Calculated properties

AgAl2AsTe2 in I-4m2 by GGA-PBEsol → C33 78.85 GPa, C44 25.03 GPa, Poisson's ratio (Voigt–Reuss–Hill average) 0.335, isotropic aggregate VP 4.127 km/s, speed of sound (shear waves, polycrystal) 2.054 km/s, θD from the mean sound velocity 227.5 K
Hf2Pt2AlSb in I-42d, No. 122 by GGA-PBEsol → C33 224.9 GPa, C44 78.05 GPa, Poisson's ratio (Voigt–Reuss–Hill average) 0.305, isotropic aggregate VP 4.447 km/s, speed of sound (shear waves, polycrystal) 2.357 km/s, θD from the mean sound velocity 288.0 K
Sn8PbSi in I-4, No. 82 by HSE → C33 71.70 GPa, C44 35.32 GPa, Poisson's ratio (Voigt–Reuss–Hill average) 0.243, isotropic aggregate VP 3.766 km/s, speed of sound (shear waves, polycrystal) 2.195 km/s, θD from the mean sound velocity 224.0 K
Mg4NiGa in I422, No. 97 by HSE → C33 116.8 GPa, C44 35.45 GPa, Poisson's ratio (Voigt–Reuss–Hill average) 0.353
Rb2CaMgAs2 in P-4m2 by SOGGA → C33 37.76 GPa, C44 9.83 GPa, Poisson's ratio (Voigt–Reuss–Hill average) 0.255, isotropic aggregate VP 3.587 km/s, speed of sound (shear waves, polycrystal) 2.057 km/s, θD from the mean sound velocity 217.3 K
CuYGe in P63mc, No. 186 by r²SCAN (remark: doubtful) → C33 115.7 GPa, C44 59.73 GPa, Poisson's ratio (Voigt–Reuss–Hill average) 0.238, isotropic aggregate VP 5.225 km/s, speed of sound (shear waves, polycrystal) 3.064 km/s, θD from the mean sound velocity 378.2 K
W2NiAl3 in R-3m by GGA-PBEsol → C33 473.5 GPa, C44 137.7 GPa, Poisson's ratio (Voigt–Reuss–Hill average) 0.224, isotropic aggregate VP 6.178 km/s, speed of sound (shear waves, polycrystal) 3.684 km/s, θD from the mean sound velocity 509.6 K
Hf4Cr in I4/m, No. 87 by r²SCAN → C33 221.6 GPa, C44 39.22 GPa, Poisson's ratio (Voigt–Reuss–Hill average) 0.366, isotropic aggregate VP 3.481 km/s, speed of sound (shear waves, polycrystal) 1.601 km/s, θD from the mean sound velocity 197.8 K
WMo3N4 in P3m1, No. 156 by HSE → C33 679.6 GPa, C44 45.55 GPa, Poisson's ratio (Voigt–Reuss–Hill average) 0.401, isotropic aggregate VP 6.330 km/s, speed of sound (shear waves, polycrystal) 2.574 km/s, θD from the mean sound velocity 384.0 K
Ba2PCl in R-3m, No. 166 by GGA-PBEsol → C33 38.30 GPa, C44 19.25 GPa, Poisson's ratio (Voigt–Reuss–Hill average) 0.265, isotropic aggregate VP 3.590 km/s, speed of sound (shear waves, polycrystal) 2.030 km/s, θD from the mean sound velocity 207.6 K
W4Mo2C3Si3 in P3m1, No. 156 by GGA-PBEsol → C33 451.3 GPa, C44 220.9 GPa, Poisson's ratio (Voigt–Reuss–Hill average) 0.270, isotropic aggregate VP 6.562 km/s, speed of sound (shear waves, polycrystal) 3.681 km/s, θD from the mean sound velocity 528.4 K
NaLiGeF6 in P312, No. 149 by GGA-PBEsol → C33 43.37 GPa, C44 16.85 GPa, Poisson's ratio (Voigt–Reuss–Hill average) 0.266, isotropic aggregate VP 4.240 km/s, speed of sound (shear waves, polycrystal) 2.394 km/s, θD from the mean sound velocity 344.4 K
NbPd2P2 in P-3m1, No. 164 by GGA-PBEsol → C33 231.1 GPa, C44 60.18 GPa, orientationally averaged unscreened plasma frequency 4.953 eV, basal-plane Drude plasma energy ħω_p 4.652 eV, intraband plasma frequency ωp (E ∥ c) 5.505 eV, ρ × λ (directional average) 11.27 10⁻¹⁶ Ω m²
Na2ThAs2 in P-3m1, No. 164 by vdW-DF-cx → C33 56.68 GPa, C44 26.64 GPa, Poisson's ratio (Voigt–Reuss–Hill average) 0.246, isotropic aggregate VP 3.852 km/s, speed of sound (shear waves, polycrystal) 2.236 km/s, θD from the mean sound velocity 248.6 K
CsKTe in R-3m, No. 166 by GGA-PBEsol → C33 20.35 GPa, C44 5.80 GPa, Poisson's ratio (Voigt–Reuss–Hill average) 0.307, isotropic aggregate VP 2.411 km/s, speed of sound (shear waves, polycrystal) 1.273 km/s, θD from the mean sound velocity 114.8 K
RbBaF3 in R3c by GGA-PBEsol → C33 31.57 GPa, C44 13.70 GPa, Poisson's ratio (Voigt–Reuss–Hill average) 0.336, isotropic aggregate VP 3.407 km/s, speed of sound (shear waves, polycrystal) 1.694 km/s, θD from the mean sound velocity 198.8 K
Ca2Pd3Cu in R-3m, No. 166 by GGA-PBEsol → C33 171.6 GPa, C44 34.05 GPa, orientationally averaged unscreened plasma frequency 4.153 eV, basal-plane Drude plasma energy ħω_p 4.016 eV, intraband plasma frequency ωp (E ∥ c) 4.414 eV, ρ × λ (directional average) 16.33 10⁻¹⁶ Ω m²
MgLu3O in Pm-3m, No. 221 by r²SCAN → C33 163.8 GPa, C44 50.82 GPa, highest Gamma-point phonon wavenumber of the calculated cell 367.2 1/cm, Poisson's ratio (Voigt–Reuss–Hill average) 0.222, isotropic aggregate VP 4.103 km/s, speed of sound (shear waves, polycrystal) 2.452 km/s
NbZr5C6 in P-3m1, No. 164 by GGA-PBEsol → C33 467.4 GPa, C44 193.4 GPa, Poisson's ratio (Voigt–Reuss–Hill average) 0.209, isotropic aggregate VP 8.408 km/s, speed of sound (shear waves, polycrystal) 5.098 km/s, θD from the mean sound velocity 724.5 K
AgZnAsO4 in I-4 by GGA-PBEsol → C33 39.15 GPa, C44 19.75 GPa, Poisson's ratio (Voigt–Reuss–Hill average) 0.353, isotropic aggregate VP 3.591 km/s, speed of sound (shear waves, polycrystal) 1.710 km/s, θD from the mean sound velocity 234.7 K
NbVN in P4/nmm, No. 129 by HSE → C33 481.0 GPa, C44 127.2 GPa, Poisson's ratio (Voigt–Reuss–Hill average) 0.273, isotropic aggregate VP 8.161 km/s, speed of sound (shear waves, polycrystal) 4.563 km/s, θD from the mean sound velocity 671.8 K
Nb3ReS8 in R3m, No. 160 by rVV10 → C33 57.97 GPa, C44 12.80 GPa, Poisson's ratio (Voigt–Reuss–Hill average) 0.247
MgTiPt6 in P4/mmm, No. 123 by GGA-PBEsol → C33 347.1 GPa, C44 136.0 GPa, Poisson's ratio (Voigt–Reuss–Hill average) 0.297, isotropic aggregate VP 4.721 km/s, speed of sound (shear waves, polycrystal) 2.536 km/s, θD from the mean sound velocity 343.1 K
CuTaO3 in R-3c, No. 167 by GGA-PBEsol → C33 291.5 GPa, C44 66.85 GPa, Poisson's ratio (Voigt–Reuss–Hill average) 0.392, isotropic aggregate VP 5.910 km/s, speed of sound (shear waves, polycrystal) 2.492 km/s, θD from the mean sound velocity 378.1 K
Sc3RuPt2 in P4/mmm, No. 123 by GGA-PBEsol → C33 250.0 GPa, C44 60.16 GPa, orientationally averaged unscreened plasma frequency 4.866 eV, basal-plane Drude plasma energy ħω_p 5.269 eV, intraband plasma frequency ωp (E ∥ c) 3.936 eV, ρ × λ (directional average) 14.35 10⁻¹⁶ Ω m²
Cs2K2OAt2 in I4/mmm, No. 139 by PBE0 → C33 15.70 GPa, C44 1.72 GPa, Poisson's ratio (Voigt–Reuss–Hill average) 0.301
HfV3Ga2N2 in P3m1 by GGA-PBEsol → C33 303.0 GPa, C44 134.3 GPa, Poisson's ratio (Voigt–Reuss–Hill average) 0.254, isotropic aggregate VP 6.247 km/s, speed of sound (shear waves, polycrystal) 3.588 km/s, θD from the mean sound velocity 513.5 K
Cd2LaS3 in P-3m1, No. 164 by GGA-PBEsol → C33 115.7 GPa, C44 30.61 GPa, Poisson's ratio (Voigt–Reuss–Hill average) 0.318, isotropic aggregate VP 4.159 km/s, speed of sound (shear waves, polycrystal) 2.147 km/s, θD from the mean sound velocity 257.0 K
Bi3Sb2Se in P-3m1, No. 164 by GGA-PBEsol → C33 61.67 GPa, C44 39.22 GPa, Poisson's ratio (Voigt–Reuss–Hill average) 0.370, isotropic aggregate VP 3.052 km/s, speed of sound (shear waves, polycrystal) 1.386 km/s, θD from the mean sound velocity 149.9 K
CuPt-ordered Ga2PAs by r²SCAN → C33 167.9 GPa, C44 46.91 GPa, Poisson's ratio (Voigt–Reuss–Hill average) 0.231, estimated Vickers hardness (empirical correlation) 8.000 GPa, isotropic aggregate VP 5.647 km/s, speed of sound (shear waves, polycrystal) 3.342 km/s
TiMoN in P4/nmm, No. 129 by HSE → C33 517.0 GPa, C44 125.1 GPa, Poisson's ratio (Voigt–Reuss–Hill average) 0.268, isotropic aggregate VP 7.955 km/s, speed of sound (shear waves, polycrystal) 4.476 km/s, θD from the mean sound velocity 655.4 K
KLaPo2 in P63/mmc by vdW-DF-C09 → C33 40.56 GPa, C44 17.16 GPa, Poisson's ratio (Voigt–Reuss–Hill average) 0.264, isotropic aggregate VP 2.729 km/s, speed of sound (shear waves, polycrystal) 1.546 km/s, θD from the mean sound velocity 149.8 K